{"formula": "O vacancy with 2 N in place of 2 O beside it near the interface of SiO2 on the polar faces of GaN", "case": "0.7 Å into the amorphous SiO2 from interface 1, the Ga face, (0001), of GaN against SiO2", "xc": "HISS", "remark": "one site in one model; a metastable level in HSE06; involves a charge at which two N have bonded as N2 or its anion; the defect moves or rebonds away from this site; includes a wider rearrangement of the stack; the same calculation in HSE06 missed its lab check", "E(+2/+1) − EV, with EV of GaN [eV]": 0.67}
{"formula": "oxygen vacancy near the interface of (0001)-oriented GaN with Al2SiO5", "case": "3.3 Å into the amorphous Al2SiO5 from interface 2, the N face, (000-1), of GaN against Al2SiO5, at a site bonded to 1 Al + 1 Si", "xc": "TASK", "remark": "one site in one model; a nearby site is lower; a lower state of another sort isn't counted; includes a wider rearrangement of the stack; a lower structure may be missing; the same calculation in HSE06 missed its lab check", "E(+2/0) − EV, with EV of GaN [eV]": 2.21}
{"formula": "C replacing Ga near the interface between an Al2O3 overlayer and GaN(0001)", "case": "5.9 Å into the GaN from interface 1, the Ga face, (0001), of GaN against Al2O3", "xc": "TASK", "remark": "one site in one model; the same calculation in HSE06 missed its lab check", "E(+1/0) − EV, with EV of GaN [eV]": 2.77}
{"formula": "V_Ga near the HfO2/GaN(0001) interface", "case": "6.1 Å into the GaN from interface 1, the Ga face, (0001), of GaN against HfO2, at a site bonded to 4 N", "xc": "HSE06 hybrid DFT", "remark": "one site in one model; a metastable level; the defect moves or rebonds away from this site; this method missed its lab check", "E(+3/+2) − EV, with EV of GaN [eV]": 1.12, "Ec − E(+3/+2), GaN [eV]": 2.09, "thermodynamic charge-state transition energy (+3/+2) measured from the valence band top of amorphous HfO2 [eV]": 2.24, "CTL (+3/+2) depth below the a-HfO2 CBM [eV]": 3.31}
{"formula": "N vacancy near the heterointerface of Al0.5Ga0.5N grown pseudomorphically on GaN(0001)", "case": "6.1 Å into the GaN from interface 2, the N face, (000-1), of GaN against Al0.5Ga0.5N, at a site bonded to 4 Ga", "xc": "TASK", "remark": "one site in one model; one charge is only metastable; the same calculation in HSE06 missed its lab check", "E(+3/+1) − EV, with EV of GaN [eV]": -0.03, "E(+2/+1) − EV, with EV of GaN [eV]": -0.12}
{"formula": "nitrogen vacancy with an added fluorine atom near the interface of Si3N4 deposited on the polar faces of GaN", "case": "6.0 Å into the GaN from interface 2, the N face, (000-1), of GaN against Si3N4", "xc": "TASK", "remark": "one site in one model; a metastable level in HSE06; the same calculation in HSE06 missed its lab check", "E(+2/+1) − EV, with EV of GaN [eV]": 2.69, "E(+1/0) − EV, with EV of GaN [eV]": 1.95}
{"formula": "V_N with H added near the fully strained Al0.25Ga0.75N/GaN(0001) interface", "case": "1.6 Å into the Al0.25Ga0.75N from interface 2, the N face, (000-1), of GaN against Al0.25Ga0.75N", "xc": "TASK", "remark": "one site in one model; a metastable level in HSE06; the same calculation in HSE06 missed its lab check", "E(+1/0) − EV, with EV of GaN [eV]": 1.56}